{"formula": "scandium oxychloride", "sg": "Pmmn", "xc": "r2SCAN+D4", "formation energy [eV/atom]": -3.32, "experiment": "formation enthalpy -957.3 kJ/mol (298 K)"}
{"formula": "Rb4(N3)3I", "sg": "I4/mmm", "xc": "r2SCAN+rVV10", "formation energy [eV/atom]": -0.43}
{"formula": "La4RuCuI2", "sg": "R-3m", "xc": "r²SCAN", "largest atomic moment [μB]": 0.19, "magnetisation [T]": 0.07, "size of the spin polarisation at Fermi level [%]": 3, "lead of parallel spins over the best other order [meV per magnetic atom]": 11}
{"formula": "BiTiSbO6", "sg": "P312", "xc": "r²SCAN", "volume [Å³/atom]": 13.1}